{"formula": "W(110) (clean surface)", "case": "surface W atom (bonded to 10 W, and to Mo and Cl of the adsorbate; level with the adsorbate-free surface's top heavy atom; one of 2 alike) beside the adsorbed product of the step MoCl3* → MoCl2* + Cl* (earlier: MoCl5 dissociates at its bond to Cl, then the fragment gives Cl to the face), areal coverage of 0.88 per square nanometer", "xc": "RPBE ΔSCF on r2SCAN+rVV10 geometries", "remark": "its lab check passed, but had no case like this; one Cl had left the Mo atom beforehand, which the equation doesn't show; the product may have lower forms", "binding energy Eb of the tungsten 4f7/2 level with respect to the Fermi energy after calibration to one experimental line [eV]": 31.28, "EB(W 4f7/2) − EB(substrate W 4f7/2) [eV]": -0.11}